First-principles data

Q: What does r2SCAN + T-matrix and Boltzmann transport give for Pd(C) in 4H-SiC (4H phase, 1×10²⁰ cm⁻³ defects on C h sites, charge state +2, without free-carrier scattering) (remark: this method missed its lab check on dopants that give free carriers)?
A: The average defect scattering rate of 2 THz phonons from mass contrast alone is 1.0 ns⁻¹, the average defect scattering rate of 3 THz phonons from mass contrast alone is 7.5 ns⁻¹, the average defect scattering rate of 4 THz phonons from mass contrast alone is 48 ns⁻¹, the average defect scattering rate of 6 THz phonons from mass contrast alone is 360 ns⁻¹, the average defect scattering rate of 8 THz phonons from mass contrast alone is 85 ns⁻¹ and the average defect scattering rate of 12 THz phonons from mass contrast alone is 74 ns⁻¹.